Computed values

Calculations on a C atom (in CH3; bonded to 3 H, and to Si of the surface) of reacted SiMe3(OMe) (split into C3H9OSi (on Si) and CH3 (on Si)) on bare (100)-oriented silicon surface with asymmetric dimers in a primitive (2×2) pattern (at a coverage of 0.85/nm²) with HSE06 ΔSCF on r2SCAN+rVV10 geometries (remark: not checked against measurements; other products may be lower) yield a core-level C 1s binding-energy shift (relative to C bonded to 3 H and O in gaseous SiMe3(OMe)) of -3.30 eV. Calculations on a C atom (bonded to 3 H and Al) of intact adsorbed AlMe3 on hydroxylated m-HfO₂(-111) with terminal and bridging OH coverages of 2.3 and 2.3 nm⁻² (at a coverage of 0.76/nm²) with PBEsol ΔSCF on r2SCAN+rVV10 geometries (remark: not checked against measurements) yield a C 1s binding energy shift relative to C bonded to 3 H and Al in gas-phase trimethylaluminum of -1.71 eV. With PBEsol ΔSCF on r2SCAN+rVV10 geometries, we obtain for a C atom (in C8H19MoN2O; bonded to N and 3 C; one of 2 alike) of the adsorbed product of the step O-Mo(NtBu)2(NMe2)* + H2O → O-Mo(NtBu)2(OH)* + HNMe2 (earlier: Mo(NtBu)2(NMe2)2 binds at O-H and loses NMe2 as HNMe2) on α-cristobalite SiO2(101) with 4.9 single silanols per nm² (coverage 0.61 per nm²) (remark: not checked against measurements; the product may have lower forms) a core-level C 1s binding-energy shift (relative to C bonded to N and 3 C in gaseous Mo(NtBu)2(NMe2)2) of 0.39 eV. With RPBE ΔSCF on r2SCAN+rVV10 geometries, we obtain for a C atom (bonded to 3 H and C) of intact adsorbed EtSH on uncovered (0001) face of cobalt (at a coverage of 1.19/nm²) (remark: not checked against measurements; at best metastable, as a reacted form is lower; the hole is probably overscreened in this small cell) a core-level C 1s binding-energy shift (relative to C bonded to 3 H and C in gaseous EtSH, after adding the adsorbate-free surface's work function) of -0.73 eV.